First-principles data

Formula & System & Functional & Remark & Result \\
\hline
substitutional nitrogen impurity (N_O) in low-density (5.53 g cm⁻³) amorphous InGaZnO$_{4}$ & O site, original bond lengths Ga–O 1.86 Å, Zn–O 1.94 Å, In–O 2.32 and 2.40 Å, E$_{F}$ at the CBM, referenced to ½N$_{2}$ and ½O$_{2}$ & DFT (r2SCAN) & a learned potential made the glass; not checked against measurements, and a related check on crystals missed; a single hole may be bound too weakly; one site in one model & formation energy in charge state 0 4.85 eV \\
an O vacancy near the interface of Al2O3 on GaN(0001) & 1.1 Å into the amorphous Al2O3 from interface 1, the Ga face, (0001), of GaN against Al2O3, at a site bonded to 2 Al + 1 Ga, Fermi level at the VBM of GaN, against O2 molecules & HISS & one site in one model; includes a wider rearrangement of the stack; not converged with the cell's size; not checked against measurements & defect formation energy in charge state +1 3.17 eV \\
SiH3SiH adsorbed on Si-terminated ZrSi2(021) (axes c < a < b) & - & optB88-vdW//rev-vdW-DF2 & the same calculation in rev-vdW-DF2 missed its lab check; a bond is so stretched that an adsorbate may be little more than its pieces & formation energy relative to SiH$_{4}$(g) and H$_{2}$(g) -1.05 eV \\
Cp adsorbed on Mo(110) precovered with 10.7 O per nm² & 1.12 nm² cell & rev-vdW-DF2 & this method missed its lab check on clean surfaces; the layer has a lower arrangement that the search missed & formation energy relative to CH$_{4}$(g) and H$_{2}$(g) 4.13 eV; shift in adsorption energy vs. the clean surface (positive if weaker) 0.63 eV \\
O-site N in amorphous In-Zn mixed oxide ([In]:[Zn] = 1:1) & O site with initial bond lengths O–Zn 1.92, 1.96, 2.04 Å and O–In 2.21 Å, Fermi level at the CBM, chemical potentials from ½N$_{2}$ and ½O$_{2}$ & HISS & a learned potential made the glass; not checked against measurements, and a related check on crystals missed; one site in one model; includes a lasting rearrangement of the glass & formation energy in charge state +1 5.03 eV \\
interstitial chlorine in amorphous indium gallium zinc oxide (In:Ga:Zn = 10:1:1) & three-coordinate chloride site when q = -1, r(In–Cl) = 2.68, 2.75 and 2.82 Å, E$_{C}$ − E$_{F}$ = 0, ½Cl$_{2}$ reference state & HISS & a learned potential made the glass; not checked against measurements; one site in one model & formation energy in charge state -1 -0.88 eV \\
Ta(HI)NI$_{3}$ adsorbed on (10$\bar{1}$1)-oriented ε-TaN terminated by nitrogen atoms & - & RPBE//rev-vdW-DF2 & the same calculation in rev-vdW-DF2 missed its lab check; some starts fell apart, so it may be short-lived & formation energy w.r.t. Ta(s) + HI(g) + NH$_{3}$(g) + H$_{2}$(g) -4.58 eV \\
Ti(NH$_{3}$)Cl$_{2}$ adsorbed on the N/Ti termination of TiN(100) & - & r²SCAN+rVV10//rev-vdW-DF2 & the same calculation in rev-vdW-DF2 missed its lab check & formation energy w.r.t. Ti(s) + HCl(g) + NH$_{3}$(g) + H$_{2}$(g) -5.14 eV \\
atomic C adsorbed on Al-terminated θ-CuAl2(001) precovered with 10.9 O per nm² & 1.46 nm² cell & r²SCAN+rVV10//rev-vdW-DF2 & the same calculation in rev-vdW-DF2 missed its lab check on clean surfaces; the surface itself rearranges; the layer rearranges into a higher form than its reference, and a lower one may exist; the layer has a lower arrangement that the search missed; may include a further rebuilding of the surface & formation energy relative to CH$_{4}$(g) and H$_{2}$(g) 1.58 eV; shift in adsorption energy vs. the clean surface (positive if weaker) -0.62 eV \\
CH$_{3}$NHCH$_{2}$ adsorbed on the Si-terminated CoSi$_{2}$(111) surface & - & rev-vdW-DF2 & this method missed its lab check & formation energy E$_{f}$ with respect to gaseous CH$_{4}$, NH$_{3}$ and H$_{2}$ 1.40 eV \\
Ni(tmeda)Cl adsorbed on Ni(111) & tmeda: tetramethylethylenediamine & rev-vdW-DF2 & this method missed its lab check; some starts fell apart, so it may be short-lived & formation energy (reference states: Ni(s), CH$_{4}$(g), NH$_{3}$(g), HCl(g), H$_{2}$(g)) 3.16 eV \\
N on O's site in amorphous Ga-Zn oxide (Ga:Zn = 5:1) & at an O site originally bonded to Ga at 1.84 Å, Ga at 1.92 Å, Ga at 1.96 Å, Fermi level at the conduction band minimum, against ½N2 and ½O2 & hybrid DFT (HSE06) & a learned potential made the glass; not checked against measurements, and a related check on crystals missed; one site in one model & formation energy in charge state +1 6.59 eV; formation energy in charge state -1 3.40 eV \\
P2 adsorbed on Al-terminated Al3Ti(110) & - & r²SCAN+rVV10//rev-vdW-DF2 & the same calculation in rev-vdW-DF2 missed its lab check & formation energy relative to PH$_{3}$(g) and H$_{2}$(g) -2.06 eV \\
V_O in amorphous In-Ga-Zn-O (In:Ga:Zn = 2:3:1 at. ratio) & averaged across sites, E$_{F}$ at the CBM, relative to half the O$_{2}$ energy & hybrid DFT (HSE06) & a learned potential made the glass; not checked against measurements & formation energy in charge state +2 3.40 eV \\
Ru(hfac)2 adsorbed on Ru(0001) & hfac: hexafluoroacetylacetonate & RPBE//rev-vdW-DF2 & the same calculation in rev-vdW-DF2 missed its lab check & formation energy (reference states: Ru(s), H$_{2}$O(g), CH$_{4}$(g), HF(g), H$_{2}$(g)) 23.91 eV \\
Ni(CH2CHCH2)(CH2CHCH) adsorbed on Ni-terminated δ-Ni2Si(100) (axes b < a < c) & - & r²SCAN+rVV10//rev-vdW-DF2 & the same calculation in rev-vdW-DF2 missed its lab check & E$_{form}$ (ref. Ni(s), CH$_{4}$(g), H$_{2}$(g)) 5.29 eV \\
TiI2 adsorbed on Si/Ti-terminated Ti5Si3(0001) & - & RPBE//rev-vdW-DF2 & the same calculation in rev-vdW-DF2 missed its lab check; its magnetic state may differ from rev-vdW-DF2's; some starts fell apart, so it may be short-lived & E$_{form}$ (ref. Ti(s), HI(g), H$_{2}$(g)) -4.13 eV \\
Cl interstitial in amorphous In-Ga-O (In:Ga = 2:1) & relative to ½Cl$_{2}$ with E$_{F}$ at the conduction band minimum, for a site whose q = -1 configuration is chloride, Cl bridging two In atoms at 2.51 and 2.53 Å & HSE06 (relaxed in HSE06) & a learned potential made the glass; not checked against measurements; one site in one model & formation energy in charge state -1 0.13 eV \\
In_Al near the a-Al$_{2}$O$_{3}$/a-InGaZn$_{4}$O$_{7}$ interface & 0.9 Å into the amorphous Al2O3 from interface 1, at a site bonded to 4 O, Fermi level at the VBM of amorphous InGaZn4O7, against tetragonal In and fcc Al & hybrid DFT (HSE06) & one site in one model; a hybrid's energy for a metal is a doubtful reference; not checked against measurements & defect formation energy in charge state 0 4.38 eV \\
RhCl(PF3) adsorbed on Rh(111) precovered with 4.0 I per nm² & 1.01 nm² cell & rev-vdW-DF2 & this method missed its lab check on clean surfaces & formation energy (reference states: Rh(s), HCl(g), HF(g), PH$_{3}$(g), H$_{2}$(g)) -2.91 eV; shift in adsorption energy vs. the clean surface (positive if weaker) 0.30 eV \\
cyclo-CH$_{2}$CH$_{2}$CH$_{2}$CH$_{2}$CH adsorption structure on NiSi(111) with Ni/Si surface termination & - & RPBE//rev-vdW-DF2 & the same calculation in rev-vdW-DF2 missed its lab check & formation energy relative to CH$_{4}$(g) and H$_{2}$(g) 4.13 eV \\
Cl on O's site in amorphous In-Zn oxide (In:Zn = 5:1) & at an O site originally bonded to In at 2.04 Å, In at 2.07 Å, In at 2.11 Å, Fermi level at the conduction band minimum, against ½Cl2 and ½O2 & DFT (r2SCAN) & a learned potential made the glass; not checked against measurements; one site in one model; in a larger cell the conduction band may take its electrons & formation energy in charge state -1 4.61 eV \\
SiH2N(C(CH3)(NCH3))(CH3) adsorbed on Si-terminated NiSi2(111) & - & RPBE//rev-vdW-DF2 & the same calculation in rev-vdW-DF2 missed its lab check & formation energy referenced to gas-phase CH$_{4}$, NH$_{3}$, SiH$_{4}$ and H$_{2}$ 4.99 eV \\
BBB adsorbed on C54-TiSi$_{2}$(111) with Si termination & - & RPBE//rev-vdW-DF2 & the same calculation in rev-vdW-DF2 missed its lab check; the surface itself rearranges & formation energy relative to BH$_{3}$(g) and H$_{2}$(g) -1.44 eV \\